Compound  Space group  Functional  Density [g/cm³]  Energy above competing phases [meV/atom]  Cohesive energy [eV/atom]  States at Fermi level [per eV per atom]  expt.
Ti3S4  P63/m, hexagonal  r2SCAN  3.40  -20  5.36  0.27  Ti3S4 (R-3m): density = 3.82 g/cm³ (X-ray density, X-ray powder diffraction)